We ran PBEsol on an uncharged 180° domain wall in an SnS-type monolayer of Ge2STe (Ge and S above, Ge and Te below) (started between two rows, two walls per 10 cells) (remark: not checked against measurements; the wall may be at a saddle, and functionals differ widely) and found that its domain wall energy (negative if stripe domains are favored) is 56.36 meV/Å, its domain-wall width from the steepest row-to-row gradient is 4.4 Å and its maximum polar displacement within a domain as a fraction of the single-domain value is 0.99.

We ran ωB97M-V//ωB97X-D3(BJ) on the oxygen-transfer redox reaction IrH(PF3)3(g) + N2O(g) → IrH(O)(PF3)3(g) + N2(g) (remark: this method missed its lab check on activation energies; strong spin-orbit coupling is left out; a far lower saddle may exist) and found that its ΔHTS (T = 298 K, triplet, step 2/2, rel. to separated reactants) is 158.2 kJ/mol.

We ran r2SCAN on ruthenium monosilicide (RuSi) (space group Pm-3m) (under a constant hydrostatic pressure of 4 GPa, in shear on (110) along [001], other stresses relaxed, stress and strain counted from the hydrostatic state) (remark: not checked against measurements; approximate; only a few wavevectors were tested) and found that its σ_true at first loss of stability (by phonon softening) is 12.3 GPa and its γ_eng at first instability is 12.3 %.

When vacancy-compensated La-doped Pca2₁ ZrO2, La on 6.25% of cation sites and vacancies on 1.56% of O sites ((001) film at -1% biaxial strain, one quasi-random Zr30La2O63 cell, lowest unconstrained path found for polarization reversal in 32 formula units) is calculated with PBEsol (remark: not checked against measurements), the switching barrier Eb is 28.8 meV per formula unit.

When a layer of atomic N on the ferromagnetic Co(0001) surface (10.5 N atoms/nm²) is calculated with RPBE on rescaled rev-vdW-DF2 geometries (remark: the same calculation in rev-vdW-DF2 missed its lab check on pure metals), the average adsorption energy per N atom relative to NH3(g) − 3/2 H2(g), negative if exothermic is 1.13 eV.

We ran r2SCAN on an O atom (bonded to 3 In; 3.40 Å from the defect) at an O vacancy holding one H (charge +1; as H on metal; the missing O was bonded to 2 In and 1 Ga; nearest metals Ga at 2.0 Å, In at 2.1 Å, In at 2.2 Å, In at 3.4 Å and In at 3.6 Å) in amorphous In-Ga oxide (In:Ga = 2:1) (remark: not checked against measurements; a learned potential made the glass; includes a lasting rearrangement of the glass; without the cell's charged background, about 0.2 eV higher per unit of positive charge; with the core hole its sign may differ) and found that its O 1s BE shift (initial state only) vs. mean O BE of the defect-free film is -0.53 eV and its initial-state O 1s core-level binding energy shift relative to the same atom in the defect-free structure is 0.11 eV.

When the reaction Si-O + HCl → Si-Cl + H-O of one molecule with one Si-O bond in La2Si2O7 (amorphous) (at one 1.6 Å bond picked for a low transition state, with the attacked Si bonded to 4 O, and the leaving O to 1 Si and 2 La at angles of 95° and 116° to the bond) is calculated with PBE0-D3(BJ) on r2SCAN+rVV10 geometries (remark: a learned potential made the glass; the molecule falls apart with no barrier; the attacked bond doesn't fully break), the calculated band gap Eg of the simulation cell (Γ point, product) is 6.55 eV.

When gaseous ZrH(vinyl)3 (name: hydridotrivinylzirconium) is calculated with binary-encounter-Bethe (BEB) theory on G0W0 levels//ωB97X-D3(BJ) (remark: not checked against measurements), the maximum total electron ionization cross section σ_max is 22.0 Å² and the incident electron energy at maximum ionization cross section is 68 eV.